{"compound": "the aqueous cleavage of the Ge-O bond of Ge(OH)2F-OSiH3 (a cluster model of SiGe's oxide) by F⁻", "system": "3 further explicit waters, etchant at 1 mol/L, associative path", "method": "r2SCAN-D4/SMD//B3LYP-D4", "remark": "this method missed its lab check; the change with temperature is unreliable", "log10 of the Eyring rate constant per bond (s⁻¹) at 80 °C and 1 M etchant": 6.4}